First-principles data

At the G0W0@r²SCAN level, AgBaLiS₂ (I4̄m2, tetragonal) (start: r²SCAN) shows a least direct gap by G0W0 from r2SCAN of 2.66 eV and an excess of the least direct gap over the band gap by G0W0 from r2SCAN of 0.00 eV.